When ordered NiGe₀.₅Si₀.₅ (#31) is calculated with PET-OMat-S (machine-learned potential), the modulus of rigidity (Hill average) is 57.05 GPa, the Hill-averaged Young's modulus is 151.7 GPa, the Hill-averaged Poisson ratio is 0.330, the polycrystalline longitudinal sound velocity is 5.648 km/s, the polycrystalline transverse sound velocity is 2.847 km/s and the elastic-constant Debye temperature T_D is 405.6 K. We ran PET-OMat-S (machine-learned potential) on CdAgAsS₃ (#9) and found that its modulus of rigidity (Hill average) is 13.68 GPa, its Hill-averaged Young's modulus is 35.12 GPa, its highest phonon frequency at q = 0 for the cell used in the calculation is 359.1 cm^-1, its Hill-averaged Poisson ratio is 0.284, its polycrystalline longitudinal sound velocity is 3.144 km/s and its polycrystalline transverse sound velocity is 1.728 km/s. We ran MACE-MPA-0 (machine-learned potential) on IrTiO₃ (#161) and found that its modulus of rigidity (Hill average) is 61.62 GPa, its Hill-averaged Young's modulus is 171.5 GPa, its elastic tensor component C11 is 341.2 GPa, its elastic tensor component C12 is 188.2 GPa, its elastic tensor component C13 is 239.4 GPa and its elastic tensor component C33 is 395.5 GPa. When SnZnBr₆ (#146) is calculated with PBE+D3, the modulus of rigidity (Hill average) is 9.69 GPa, the Hill-averaged Young's modulus is 24.71 GPa, the elastic tensor component C11 is 42.97 GPa, the elastic tensor component C12 is 17.88 GPa and the elastic tensor component C13 is 6.10 GPa. When ScTaS6 (Pm) is calculated with SevenNet-l3i5+D3(BJ) (machine-learned potential), the modulus of rigidity (Hill average) is 23.85 GPa, the Hill-averaged Young's modulus is 60.91 GPa and the Hill-averaged Poisson ratio is 0.277. We ran PET-OMat-S (machine-learned potential) on Pb₃Mg₄Ba₂Sb (#115) and found that its modulus of rigidity (Hill average) is 17.58 GPa, its Hill-averaged Young's modulus is 44.82 GPa, its highest phonon frequency at q = 0 for the cell used in the calculation is 238.4 cm^-1, its Hill-averaged Poisson ratio is 0.274, its polycrystalline longitudinal sound velocity is 3.078 km/s and its polycrystalline transverse sound velocity is 1.716 km/s. When CuAu-ordered In₀.₅Ga₀.₅Sb is calculated with PET-OMAD-S (machine-learned potential), the modulus of rigidity (Hill average) is 22.84 GPa, the Hill-averaged Young's modulus is 58.12 GPa, the mixing energy relative to InSb and GaSb in the F4̄3m structure is 14.22 meV per atom, the Hill-averaged Poisson ratio is 0.272, the polycrystalline longitudinal sound velocity is 3.597 km/s and the polycrystalline transverse sound velocity is 2.013 km/s. When SnCuAg₂ (#6) is calculated with MACE-MPA-0 (machine-learned potential), the modulus of rigidity (Hill average) is 18.47 GPa, the Hill-averaged Young's modulus is 51.13 GPa, the Hill-averaged Poisson ratio is 0.384, the polycrystalline longitudinal sound velocity is 3.258 km/s, the polycrystalline transverse sound velocity is 1.412 km/s and the elastic-constant Debye temperature T_D is 181.8 K. When RuIrW2O10 (Cm) is calculated with PET-OMat-S (machine-learned potential), the modulus of rigidity (Hill average) is 86.23 GPa, the Hill-averaged Young's modulus is 224.2 GPa, the highest phonon frequency at q = 0 for the cell used in the calculation is 931.3 cm^-1, the mixing energy relative to IrWO₅ and RuWO₅ in the Amm2 structure is -8.973 meV per atom, the Hill-averaged Poisson ratio is 0.300 and the polycrystalline longitudinal sound velocity is 6.473 km/s. When Si4GeC3 (P-43m) is calculated with PET-MAD-S 1.6 (machine-learned potential), the modulus of rigidity (Hill average) is 130.2 GPa, the Hill-averaged Young's modulus is 309.3 GPa, the mixing energy relative to SiGe and SiC in the F4̄3m structure is 417.4 meV per atom, the Hill-averaged Poisson ratio is 0.188, the hardness (Vickers, empirical estimate) is 19.65 GPa and the polycrystalline longitudinal sound velocity is 9.623 km/s. We ran PBE+D3(BJ) on ordered Mg₀.₂₅Hg₀.₅Zn₀.₂₅Te (#82) and found that its modulus of rigidity (Hill average) is 12.02 GPa, its Hill-averaged Young's modulus is 32.82 GPa, its elastic tensor component C11 is 49.50 GPa, its elastic tensor component C12 is 37.06 GPa, its elastic tensor component C13 is 35.49 GPa and its elastic tensor component C33 is 50.36 GPa. We ran PET-OMat-S (machine-learned potential) on Fe₄Sr₂P₃Br₃ (#38) and found that its modulus of rigidity (Hill average) is 13.32 GPa, its Hill-averaged Young's modulus is 35.67 GPa, its highest phonon frequency at q = 0 for the cell used in the calculation is 376.8 cm^-1, its Hill-averaged Poisson ratio is 0.339, its polycrystalline longitudinal sound velocity is 3.468 km/s and its polycrystalline transverse sound velocity is 1.711 km/s.